Calculated properties

ordered BeZnS0.5Te1.5 in R3m, shear strain of +3.38% between the [11-20] and [0001] directions by r²SCAN => E_strained − E_unstrained 2.512 meV/atom, τ 1.023 GPa
RuMoV6 in P4/mmm by RPA@r2SCAN => heat of formation -0.18 eV atom⁻¹
W2NbS5Te in Cm, ε_biax = -1.5% in the (010) plane by r2SCAN+D3(BJ) => density of states N(E) averaged over approximately EF ± 0.2 eV 0.338 states/eV per atom, E_strained − E_unstrained 3.949 meV/atom, mean biaxial stress (tension positive) -2.052 GPa
Mo2TiSi3C6 in P3m1 by HSE06 (remark: doubtful: the average over energy may be far from the value at the Fermi level itself, and can even change the other way) => density of states N(E) averaged over approximately EF ± 0.4 eV 0.243 states/eV per atom
rhombohedral P, ε_biax = -3% in the (0001) plane, all other strains zero by r2SCAN+rVV10 => power reflection coefficient at 589 nm 60.15 %, refractive index at 589 nm 4.693, extinction coefficient k at 589 nm 3.834, refractive index at 193 nm 1.476, extinction coefficient k at 193 nm 3.345 [experimental value: unstrained P (cubic): refractive index 2.12 (at 589 nm)]
SbBSe in R-3m, ε_biax = +3% in the (0001) plane by r2SCAN+rVV10 => density of states N(E) averaged over approximately EF ± 0.2 eV 0.137 states/eV per atom, E_strained − E_unstrained 17.83 meV/atom, mean biaxial stress (tension positive) 4.718 GPa
InY3S6 in Cmc21, ε_[100] = -2.25%, uniaxial by PBEsol => E_strained − E_unstrained 4.371 meV/atom, axial stress under uniaxial loading (tensile positive) -2.699 GPa
Ir3Zn4 in R-3m by r2SCAN+rVV10 => mean atomic volume 14.6 Å^3/atom